Calculated properties

one H2 molecule on free-standing monolayer 1H-MoS2 with two S vacancies, one in each face and as close as they can be, TS geometry for crossing the membrane by r2SCAN+rVV10 (remark: the gas bonds to the opening on its way, and may stay there; the molecule splits and forms again on the way; the molecule can also react with the sheet) → widening of the opening (mean in-plane move of the nearest atoms away from the guest) 0.04 Å, largest displacement of an atom of the sheet 0.21 Å, deformation energy of the sheet 0.29 eV, net spin moment 0.00 μB
one H2 molecule on free-standing graphene with a divacancy whose 4 rim atoms are replaced by O, TS geometry for crossing the membrane by r2SCAN+rVV10 → widening of the opening (mean in-plane move of the nearest atoms away from the guest) 0.09 Å, largest displacement of an atom of the sheet 0.40 Å, deformation energy of the sheet 0.47 eV, net spin moment 0.00 μB